First-principles data

[r2SCAN] MgAg6Ga (space group P4/mmm): ω_p = 7.27 eV, rms Fermi velocity ⟨v_F²⟩^(1/2) = 11.2 ×10⁵ m/s, ρλ = 10.9 ×10⁻¹⁶ Ω m², lowest Drude plasma frequency = 7.13 eV, largest principal value of ω_p = 7.54 eV, figure of merit ρλ along the optimal transport axis = 10.2 ×10⁻¹⁶ Ω m²
[r2SCAN+U] MgCoRuO6 (space group P-31c): ω_p = 0.79 eV, rms Fermi velocity ⟨v_F²⟩^(1/2) = 1.07 ×10⁵ m/s, ρλ = 90.7 ×10⁻¹⁶ Ω m², lowest Drude plasma frequency = 0.61 eV, largest principal value of ω_p = 1.06 eV, figure of merit ρλ along the optimal transport axis = 53.7 ×10⁻¹⁶ Ω m²
[r2SCAN] Tb5Ge3C (space group P63/mcm): ω_p = 1.85 eV, rms Fermi velocity ⟨v_F²⟩^(1/2) = 1.98 ×10⁵ m/s, ρλ = 32.3 ×10⁻¹⁶ Ω m², lowest Drude plasma frequency = 1.06 eV, largest principal value of ω_p = 2.84 eV, figure of merit ρλ along the optimal transport axis = 15.2 ×10⁻¹⁶ Ω m²
[r2SCAN] Sr2CuHfS5 (space group Cmc21): ω_p = 1.73 eV, rms Fermi velocity ⟨v_F²⟩^(1/2) = 2.77 ×10⁵ m/s, ρλ = 47.4 ×10⁻¹⁶ Ω m², lowest Drude plasma frequency = 0.41 eV, largest principal value of ω_p = 2.54 eV, figure of merit ρλ along the optimal transport axis = 22.8 ×10⁻¹⁶ Ω m²
[r2SCAN] Sc3OsO (space group Cmcm): ω_p = 2.50 eV, rms Fermi velocity ⟨v_F²⟩^(1/2) = 2.33 ×10⁵ m/s, ρλ = 20.6 ×10⁻¹⁶ Ω m², lowest Drude plasma frequency = 1.66 eV, largest principal value of ω_p = 3.50 eV, figure of merit ρλ along the optimal transport axis = 12.2 ×10⁻¹⁶ Ω m²
[r2SCAN] CaCu8In3 (space group R3m): ω_p = 4.72 eV, rms Fermi velocity ⟨v_F²⟩^(1/2) = 5.10 ×10⁵ m/s, ρλ = 13.0 ×10⁻¹⁶ Ω m², lowest Drude plasma frequency = 4.66 eV, largest principal value of ω_p = 4.75 eV, figure of merit ρλ along the optimal transport axis = 12.6 ×10⁻¹⁶ Ω m²
[r2SCAN] TaW8 (space group I4/mmm): ω_p = 6.20 eV, rms Fermi velocity ⟨v_F²⟩^(1/2) = 8.04 ×10⁵ m/s, ρλ = 11.0 ×10⁻¹⁶ Ω m², lowest Drude plasma frequency = 6.05 eV, largest principal value of ω_p = 6.49 eV, figure of merit ρλ along the optimal transport axis = 9.91 ×10⁻¹⁶ Ω m²
[r2SCAN] Dy3Ni6Ga2 (space group Im-3m): ω_p = 2.16 eV, rms Fermi velocity ⟨v_F²⟩^(1/2) = 2.02 ×10⁵ m/s, ρλ = 24.2 ×10⁻¹⁶ Ω m²
[r2SCAN] Sc4CBi2 (space group I4/mmm): ω_p = 2.51 eV, rms Fermi velocity ⟨v_F²⟩^(1/2) = 2.69 ×10⁵ m/s, ρλ = 23.1 ×10⁻¹⁶ Ω m², lowest Drude plasma frequency = 1.90 eV, largest principal value of ω_p = 2.76 eV, figure of merit ρλ along the optimal transport axis = 19.6 ×10⁻¹⁶ Ω m²
[r2SCAN] Zr4PtAu (space group P4/mcc): ω_p = 2.38 eV, rms Fermi velocity ⟨v_F²⟩^(1/2) = 2.20 ×10⁵ m/s, ρλ = 21.0 ×10⁻¹⁶ Ω m², lowest Drude plasma frequency = 2.15 eV, largest principal value of ω_p = 2.80 eV, figure of merit ρλ along the optimal transport axis = 15.0 ×10⁻¹⁶ Ω m²
[r2SCAN] Fe2Ni5Pt4 (space group C2/m): ω_p = 4.59 eV, rms Fermi velocity ⟨v_F²⟩^(1/2) = 3.44 ×10⁵ m/s, ρλ = 11.9 ×10⁻¹⁶ Ω m², lowest Drude plasma frequency = 4.30 eV, largest principal value of ω_p = 4.91 eV, figure of merit ρλ along the optimal transport axis = 10.5 ×10⁻¹⁶ Ω m²
[r2SCAN] Sc3Rh2Ge4 (space group C2/m): ω_p = 2.82 eV, rms Fermi velocity ⟨v_F²⟩^(1/2) = 2.99 ×10⁵ m/s, ρλ = 21.1 ×10⁻¹⁶ Ω m², lowest Drude plasma frequency = 1.93 eV, largest principal value of ω_p = 3.32 eV, figure of merit ρλ along the optimal transport axis = 15.5 ×10⁻¹⁶ Ω m²
[r2SCAN] Ta6Mo (space group C2/m): ω_p = 6.39 eV, rms Fermi velocity ⟨v_F²⟩^(1/2) = 5.12 ×10⁵ m/s, ρλ = 6.50 ×10⁻¹⁶ Ω m², lowest Drude plasma frequency = 5.26 eV, largest principal value of ω_p = 7.60 eV, figure of merit ρλ along the optimal transport axis = 4.51 ×10⁻¹⁶ Ω m²
[r2SCAN] La2Cu7In3 (space group P2/m): ω_p = 4.33 eV, rms Fermi velocity ⟨v_F²⟩^(1/2) = 5.36 ×10⁵ m/s, ρλ = 14.9 ×10⁻¹⁶ Ω m², lowest Drude plasma frequency = 3.80 eV, largest principal value of ω_p = 4.81 eV, figure of merit ρλ along the optimal transport axis = 12.3 ×10⁻¹⁶ Ω m²
[r2SCAN+rVV10] CaLa4As5 (space group Immm): ω_p = 2.27 eV, rms Fermi velocity ⟨v_F²⟩^(1/2) = 2.92 ×10⁵ m/s, ρλ = 30.8 ×10⁻¹⁶ Ω m², lowest Drude plasma frequency = 1.80 eV, largest principal value of ω_p = 2.64 eV, figure of merit ρλ along the optimal transport axis = 23.0 ×10⁻¹⁶ Ω m²
[r2SCAN] Mg6Ga10Al (space group P-31m): ω_p = 6.92 eV, rms Fermi velocity ⟨v_F²⟩^(1/2) = 9.78 ×10⁵ m/s, ρλ = 10.6 ×10⁻¹⁶ Ω m², lowest Drude plasma frequency = 6.85 eV, largest principal value of ω_p = 7.06 eV, figure of merit ρλ along the optimal transport axis = 10.2 ×10⁻¹⁶ Ω m²
[r2SCAN] ScPd2Cu3 (space group C2/c): ω_p = 4.10 eV, rms Fermi velocity ⟨v_F²⟩^(1/2) = 4.97 ×10⁵ m/s, ρλ = 15.3 ×10⁻¹⁶ Ω m², lowest Drude plasma frequency = 3.43 eV, largest principal value of ω_p = 4.57 eV, figure of merit ρλ along the optimal transport axis = 13.0 ×10⁻¹⁶ Ω m²
[r2SCAN] Pd4Pt2Cu3 (space group C2/m): ω_p = 4.72 eV, rms Fermi velocity ⟨v_F²⟩^(1/2) = 3.14 ×10⁵ m/s, ρλ = 8.97 ×10⁻¹⁶ Ω m², lowest Drude plasma frequency = 3.73 eV, largest principal value of ω_p = 5.94 eV, figure of merit ρλ along the optimal transport axis = 5.67 ×10⁻¹⁶ Ω m²
[r2SCAN] Mg2Mn3AlS8 (space group C2/m): ω_p = 1.62 eV, rms Fermi velocity ⟨v_F²⟩^(1/2) = 3.15 ×10⁵ m/s, ρλ = 62.4 ×10⁻¹⁶ Ω m², lowest Drude plasma frequency = 1.43 eV, largest principal value of ω_p = 1.89 eV, figure of merit ρλ along the optimal transport axis = 43.6 ×10⁻¹⁶ Ω m²
[r2SCAN] MgPd2Au5 (space group Pbam): ω_p = 5.30 eV, rms Fermi velocity ⟨v_F²⟩^(1/2) = 9.11 ×10⁵ m/s, ρλ = 16.8 ×10⁻¹⁶ Ω m², lowest Drude plasma frequency = 5.13 eV, largest principal value of ω_p = 5.47 eV, figure of merit ρλ along the optimal transport axis = 15.5 ×10⁻¹⁶ Ω m²
[r2SCAN] PdBiSb (space group P213): ω_p = 3.23 eV, rms Fermi velocity ⟨v_F²⟩^(1/2) = 5.40 ×10⁵ m/s, ρλ = 27.5 ×10⁻¹⁶ Ω m²
[r2SCAN] Cu2NiBS4 (space group I-4): ω_p = 0.81 eV, rms Fermi velocity ⟨v_F²⟩^(1/2) = 1.50 ×10⁵ m/s, ρλ = 125 ×10⁻¹⁶ Ω m², lowest Drude plasma frequency = 0.63 eV, largest principal value of ω_p = 0.89 eV, figure of merit ρλ along the optimal transport axis = 112 ×10⁻¹⁶ Ω m²
[r2SCAN] Ni2TiGe (space group P63/mmc): ω_p = 3.17 eV, rms Fermi velocity ⟨v_F²⟩^(1/2) = 2.38 ×10⁵ m/s, ρλ = 14.5 ×10⁻¹⁶ Ω m², lowest Drude plasma frequency = 2.09 eV, largest principal value of ω_p = 3.60 eV, figure of merit ρλ along the optimal transport axis = 12.4 ×10⁻¹⁶ Ω m²
[r2SCAN] CsCl-type TmAu (space group Pm-3m): ω_p = 6.00 eV, rms Fermi velocity ⟨v_F²⟩^(1/2) = 8.08 ×10⁵ m/s, ρλ = 11.6 ×10⁻¹⁶ Ω m²
[r2SCAN] BaAg5Ga2 (space group Immm): ω_p = 5.09 eV, rms Fermi velocity ⟨v_F²⟩^(1/2) = 7.34 ×10⁵ m/s, ρλ = 14.6 ×10⁻¹⁶ Ω m², lowest Drude plasma frequency = 3.83 eV, largest principal value of ω_p = 5.71 eV, figure of merit ρλ along the optimal transport axis = 11.4 ×10⁻¹⁶ Ω m²
[r2SCAN] HfCuAu4 (space group C2/m): ω_p = 5.09 eV, rms Fermi velocity ⟨v_F²⟩^(1/2) = 6.09 ×10⁵ m/s, ρλ = 12.7 ×10⁻¹⁶ Ω m², lowest Drude plasma frequency = 4.38 eV, largest principal value of ω_p = 5.97 eV, figure of merit ρλ along the optimal transport axis = 9.51 ×10⁻¹⁶ Ω m²
[r2SCAN] Nb4Fe2N (space group Fd-3m): ω_p = 1.47 eV, rms Fermi velocity ⟨v_F²⟩^(1/2) = 1.26 ×10⁵ m/s, ρλ = 33.1 ×10⁻¹⁶ Ω m², transport spin polarization P_t = 7 %
[r2SCAN] Pt2Cu5Ge (space group Pbam): ω_p = 4.76 eV, rms Fermi velocity ⟨v_F²⟩^(1/2) = 5.54 ×10⁵ m/s, ρλ = 13.0 ×10⁻¹⁶ Ω m², lowest Drude plasma frequency = 4.43 eV, largest principal value of ω_p = 5.37 eV, figure of merit ρλ along the optimal transport axis = 10.6 ×10⁻¹⁶ Ω m²
[r2SCAN] CoPd2Pt (space group P4/mmm): ω_p = 6.62 eV, rms Fermi velocity ⟨v_F²⟩^(1/2) = 5.18 ×10⁵ m/s, ρλ = 6.77 ×10⁻¹⁶ Ω m², lowest Drude plasma frequency = 5.38 eV, largest principal value of ω_p = 7.16 eV, figure of merit ρλ along the optimal transport axis = 5.81 ×10⁻¹⁶ Ω m²
[r2SCAN] Ni4GaSi (space group Pmc21): ω_p = 2.89 eV, rms Fermi velocity ⟨v_F²⟩^(1/2) = 3.17 ×10⁵ m/s, ρλ = 20.1 ×10⁻¹⁶ Ω m², lowest Drude plasma frequency = 2.42 eV, largest principal value of ω_p = 3.60 eV, figure of merit ρλ along the optimal transport axis = 13.2 ×10⁻¹⁶ Ω m²
[r2SCAN] Sc8P3NSe4 (space group R-3m): ω_p = 3.31 eV, rms Fermi velocity ⟨v_F²⟩^(1/2) = 4.51 ×10⁵ m/s, ρλ = 21.6 ×10⁻¹⁶ Ω m², lowest Drude plasma frequency = 2.44 eV, largest principal value of ω_p = 3.66 eV, figure of merit ρλ along the optimal transport axis = 17.8 ×10⁻¹⁶ Ω m²
[r2SCAN] FePd8Pt2 (space group C2/m): ω_p = 4.58 eV, rms Fermi velocity ⟨v_F²⟩^(1/2) = 3.53 ×10⁵ m/s, ρλ = 10.8 ×10⁻¹⁶ Ω m², lowest Drude plasma frequency = 4.38 eV, largest principal value of ω_p = 4.81 eV, figure of merit ρλ along the optimal transport axis = 9.51 ×10⁻¹⁶ Ω m²